Calculated properties

Hf₂VCo in P4/mmm by DFT-PBEsol → DOS within ~0.2 eV of EF 1.121 states/eV per atom, average Fermi velocity 2.968 10⁵ m/s
CdSnS₃, sheet, +1.5% biaxial strain in its plane by DFT (LDA) → DOS within ~0.2 eV of EF 0.321 states/eV per atom
AlBNSb in P3m1 by rev-vdW-DF2 → DOS within ~0.2 eV of EF 0.260 states/eV per atom
ordered PtGe₀.₅Si₀.₅ in Pmm2 by DFT-PBEsol → DOS within ~0.2 eV of EF 0.543 states/eV per atom, average Fermi velocity 5.567 10⁵ m/s
ordered Si₀.₅Sn₀.₅ in I-4m2 by rSCAN → DOS within ~0.2 eV of EF 0.372 states/eV per atom, average Fermi velocity 13.05 10⁵ m/s
Au₄NCl in I-4m2, at 8 GPa by DFT (LDA) → DOS within ~0.2 eV of EF 0.198 states/eV per atom
ScAl₂ in Fd-3m, on the lattice of YAl2 by revPBE → DOS within ~0.2 eV of EF 0.641 states/eV per atom
Ba₂TiRuO₆ in P4/mmm by DFT-PBE → DOS within ~0.2 eV of EF 0.377 states/eV per atom, spin polarization near the Fermi level 17.85 %, largest on-site spin moment 0.456 Bohr magnetons
LuAuSn in F-43m by PBE+SOC → DOS within ~0.2 eV of EF 0.093 states/eV per atom
L21 TiRu₂Al by DFT-r2SCAN → DOS within ~0.2 eV of EF 0.855 states/eV per atom, average Fermi velocity 3.417 10⁵ m/s, modulus of rigidity (Hill average) 100.9 GPa, E_VRH 263.4 GPa, elastic constant C11 364.4 GPa, elastic constant C12 156.9 GPa
cubic perovskite SrNbO₃, -1.5% uniaxial strain along [110] by DFT-PBE → DOS within ~0.2 eV of EF 0.250 states/eV per atom, strain energy 1.687 meV atom⁻¹, uniaxial stress (+ tensile, − compressive) -2.675 GPa
Pt₂NiGe₂ in Amm2, at 7.5 GPa by DFT-PBEsol → DOS within ~0.2 eV of EF 0.399 states/eV per atom
Nb₂CuAl in Pmmm, +1% biaxial strain in the (001) plane, other dimensions held by LAK → DOS within ~0.2 eV of EF 0.567 states/eV per atom
AgCu₂Sn in P-6m2, -1.6% biaxial strain in the (0001) plane by DFT-r2SCAN → DOS within ~0.2 eV of EF 0.406 states/eV per atom, average Fermi velocity 9.978 10⁵ m/s, strain energy 4.516 meV atom⁻¹, ⟨σ∥⟩ (tension positive) -2.448 GPa
Ni2Al5 in R-3m, +0.8% biaxial strain in the (0001) plane by DFT (LDA) → DOS within ~0.2 eV of EF 0.386 states/eV per atom, strain energy 1.197 meV atom⁻¹, ⟨σ∥⟩ (tension positive) 1.730 GPa
Co₂TiAl₄ in Cm, -0.75% uniaxial strain along [001] by SCAN → DOS within ~0.2 eV of EF 0.541 states/eV per atom
Ta₃Co₂NiSi₃ in P3m1 by DFT-PBE → DOS within ~0.2 eV of EF 0.419 states/eV per atom
VWN₂ in Imm2, -1% uniaxial strain along [100] by r2SCAN+rVV10 → DOS within ~0.2 eV of EF 0.499 states/eV per atom, average Fermi velocity 4.078 10⁵ m/s
tantalum(III) nitride (TaN) in P6₃mc by SCAN → DOS within ~0.2 eV of EF 0.190 states/eV per atom
tetragonal CsO2 in I4/mmm, at 1.5 GPa by DFT-PBEsol → DOS within ~0.2 eV of EF 2.016 states/eV per atom, average Fermi velocity 1.074 10⁵ m/s
PdIrGe in P6₃/mmc by PW91 → DOS within ~0.2 eV of EF 0.584 states/eV per atom
WHfS₂Te₂ in P-6m2, -0.5% biaxial strain in the (0001) plane by DFT (LDA) → DOS within ~0.2 eV of EF 0.407 states/eV per atom
GaBSb₂ in P-6m2 by rev-vdW-DF2 → DOS within ~0.2 eV of EF 0.452 states/eV per atom, average Fermi velocity 8.092 10⁵ m/s
YCd in Pm-3m by DFT-r2SCAN (remark: doubtful: the average over energy may be far from the value at the Fermi level itself, and can even change the other way) → DOS within ~0.2 eV of EF 0.839 states/eV per atom
ZrSnSe4, sheet by DFT-PBE → DOS within ~0.2 eV of EF 0.199 states/eV per atom
TiCo₂Ni in P4/mmm, +1.6% biaxial strain in the (100) plane by DFT-PBEsol → DOS within ~0.2 eV of EF 0.892 states/eV per atom, average Fermi velocity 2.440 10⁵ m/s, spin polarization near the Fermi level -61.03 %, largest on-site spin moment 0.957 Bohr magnetons, strain energy 4.211 meV atom⁻¹, ⟨σ∥⟩ (tension positive) 4.113 GPa
TiWCP in P-6m2, +0.5% uniaxial strain along [0001] by LAK → DOS within ~0.2 eV of EF 0.388 states/eV per atom
AgCu₂Ni in F-43m, on the lattice of AgCu2Al by LDA (VWN) → DOS within ~0.2 eV of EF 0.496 states/eV per atom, average Fermi velocity 5.355 10⁵ m/s, largest on-site spin moment 0.000 Bohr magnetons
WPtS₄ in P-6m2, -1% biaxial strain in the (0001) plane by PBE+D3(BJ) → DOS within ~0.2 eV of EF 0.551 states/eV per atom, strain energy 2.278 meV atom⁻¹, ⟨σ∥⟩ (tension positive) -1.805 GPa
Hf₃Te₄ in R-3m, -0.75% biaxial strain in the (0001) plane by PBE+D3(BJ) → DOS within ~0.2 eV of EF 0.803 states/eV per atom, ⟨σ∥⟩ (tension positive) -0.659 GPa
Ba₂SnPbO₆ in P4/mmm, -2% biaxial strain in the (100) plane by DFT-PBE (remark: doubtful) → DOS within ~0.2 eV of EF 0.026 states/eV per atom
magnesium dioxide (MgO₂) in P4₂/mnm by LAK → DOS within ~0.2 eV of EF 1.533 states/eV per atom